Computed values

In6Te3Se2S, free-standing 2D crystal | PBEsol | E_mix (reference: In2TeSe and In2TeS sheets of the same type): -1.208 meV/atom